Computed values

Formula & Space group & Theory & Volume [Å³ per atom] \\
\hline
Au₃AsTe₄ & Pmn2₁ & r2SCAN+rVV10 & 30.4 \\
Bi₄Ca₃ & Cmcm & r2SCAN+rVV10 & 31.9 \\